First-principles data

Compound, Symmetry, Case, Method, Remark, Result
SiH(CH3)3* → Si(CH3)3* + H* on Mo(110) precovered with 2.9 (CH3)3CN/nm², -, periodic surface cell of 1.75 square nanometres, r2SCAN+rVV10//rev-vdW-DF2, the same calculation in rev-vdW-DF2 missed its lab check on clean surfaces' barriers; the clean surface's value is doubtful; the saddle is mainly another motion than the bond's breaking; the clean surface's cell may differ in width, "TS energy shift, covered minus clean surface, gas-referenced 0.37 eV"
V_As near the Al2O3/As-terminated GaAs(001) interface, -, "3.6 Å into the GaAs from interface 1, the upper As-terminated (001) face of GaAs against Al2O3, at a site bonded to 4 Ga", HSE06, one site in one model; the defect moves or rebonds away from this site, "net magnetic moment (spin only) in charge state -2 1 μB; minimum gallium–gallium separation across the vacancy in the -2 charge state 2.42 Å; maximum on-site spin moment from Hirshfeld partitioning, on As, charge state -2 0.66 μB"
tantalum heminitride (Ta2N), P-31m, "Ge impurity, Δμi ≤ 0 and vacancy E_f ≥ 0 as the only bounds on the rich limits, no limits from other compounds", PBEsol on r2SCAN geometries, the same calculation in r2SCAN missed its lab check, "equilibrium activation energy for diffusion by the Ta vacancy mechanism, relative to its most stable site (Ta-rich limit) 5.71 eV; Q (V_Ta mechanism, equilibrium, N-rich, from the most stable site) 4.04 eV"
a-Al2O3/a-InGaZn4O7 stack, -, O atom (bonded to 2 Al at 1.79 to 1.80 Å and 1 Zn at 1.92 Å; bonded to the added Zn; 2.4 Å into the amorphous Al2O3 from the interface) at Zn on Al's site (charge -1; 2.1 Å into the amorphous Al2O3 from the interface) in a stack, HSE06 ΔSCF, atoms' shifts narrowly missed their lab check; one small model of the interface, O 1s core-level shift relative to the same atom in the defect-free structure -1.02 eV
C, Fd-3m, "Cl on C's site, net spin 2 μB at charge +1 and 3 μB at charge 0", HSE06, "the spin is unsure; the carrier changes its orbital on the way; from an extrapolated curve; such barriers missed their lab check, and real ones can be far lower", "Eb,n (classical, CC diagram, q = +1 before capture) 1.21 eV; classical hole capture barrier at charge 0 from the configuration coordinate diagram 1.34 eV"
α-cristobalite SiO2(101) with a single-silanol density of 4.9 nm⁻², -, "reaction O-AlMe2* + iPrOH → O-AlMe(OiPr)* + CH4 (co-reactant's ligand exchange; following O-H* + AlMe3 → O-AlMe2* + CH4; the grafted Al is bonded to one O and one OH of the surface), computational cell spanning 1.63 nm^2", r2SCAN+rVV10, not checked against measurements, "initial-state adsorption energy ΔE_ads (negative if energetically favourable) -1.14 eV; reaction energy after byproduct desorption, relative to the separated reactants -1.10 eV; reaction energy at the best site found, after byproduct desorption and relative to the separated reactants -2.05 eV; relative energy of the adsorbed product state before desorption (separated reactants = 0) -1.42 eV; energy required to desorb the gaseous product 0.32 eV"
zincblende indium monoantimonide, F-43m, palladium replacing indium (Pd_In), r2SCAN+rVV10, -, "shortest Pd–Sb separation, defect charge 0 2.59 Å; magnitude of the Pd displacement from its lattice site for defect charge 0 0.01 Å"
β-Si3N4(0001) with 6.0 NH2/nm² and 6.0 NH/nm², -, "band of the wag of NH2 bonded to Hf and Si (mixed with the twist of NH2 bonded to Hf and Si; the highest in wavenumber of 4 such; one mode per cell) at the reacting site after the step N-H* + HfI4 → N-HfI3* + HI, slab model with a cell area of 1.5 nm²", rev-vdW-DF2, not checked against measurements; the product may have lower forms, IR band intensity per simulation cell (electric field along the surface normal) 42 km/mol
CH3CH(CH3)NCHCHNC(CH2)CH3 adsorbed on Al-terminated NiAl(100), -, -, optB88-vdW//rev-vdW-DF2, the same calculation in rev-vdW-DF2 missed its lab check on binding energies, adsorption free energy in the harmonic approximation at 200 °C and 10 Pa -3.51 eV; adsorption free energy in the harmonic approximation at 300 °C and 10 Pa -3.15 eV; adsorption free energy in the harmonic approximation at 400 °C and 10 Pa -2.81 eV
ZrC, Fm-3m, Bi on Zr's site, PBEsol on r2SCAN geometries, not checked against measurements, solution energy of Bi relative to bulk Bi and bulk Zr 7.70 eV
vacuum-separated ZrO2 (001) slab containing 6 cation planes and constructed from the non-centrosymmetric orthorhombic structure (space group Pca2_1), -, "Ce-doped in the outermost cation plane of the positive polar face, 1 Zr replaced per 1×2 cell of 53 Å², 2 OH⁻ per cell added to that face and 2 H⁺ to the negative face, polar axis c", r2SCAN+rVV10, not checked against measurements; sensitive to the arrangement of H, Δ[E_vac(+P face) − E_vac(−P face)] on doping 0.01 eV
diamond cubic Si, Fd-3m, "S on Si's site next to interstitial Ni, charge +1, spin 1/2, about C1 symmetry, nucleus: S with 1 Ni at 2.22 Å and 3 Si at 2.29 to 2.49 Å, part of the defect, 2.22 Å from the atom with the most spin", HSE06, -, CQ(³³S) 20.0 MHz; EFG asymmetry parameter η 0.07; ∫(ρ↑ − ρ↓) dV over the atom's Voronoi cell 0.062 electrons; s contribution to the site's PAW-sphere spin magnetisation 0.031 electrons; local p-channel spin population (PAW-sphere projection) 0.017 electrons; integrated d spin density inside the atomic PAW sphere 0.001 electrons